First-principles data

Q: What does r2SCAN on rescaled PBEsol geometries give for cleavage along a (0001) plane doped with Ti at Co sites in Co in P63/mmc, No. 194 (Ti coverage 4.78 atoms nm⁻² or 1 per 4 primitive 1×1 cells, no net cell charge, cleavage through a 1.98 Å interlayer gap) (remark: the same calculation in PBEsol missed its lab check)?
A: The change in relaxed ideal work of fracture per Ti atom (energy at the new surface minus that in the bulk, negative if embrittling) is -0.12 eV and the relative shift of the relaxed separation work from the pure-crystal value is -2.0 %.